A lithium-for-aluminum substitution complexed with a gallium-for-aluminum substitution in AlN (charge -1, spin 1/2, about Cs symmetry, nucleus: N with 2 Al at 1.88 Å, 1 Ga at 1.93 Å and 1 Li at 2.36 Å, with the most spin) was studied in HSE06 hybrid DFT, where its isotropic ¹⁴N hyperfine coupling a equals 24.8 MHz, its axial ¹⁴N hyperfine coupling b (A∥ = a + 2b) equals 35.2 MHz, its quadrupole coupling eQVzz/h of ¹⁴N equals 5.04 MHz, its field-gradient asymmetry η equals 0.26, its net spin on the atom (in its Voronoi cell) equals 0.750 electrons and its net s spin on the atom (in its PAW sphere) equals 0.018 electrons.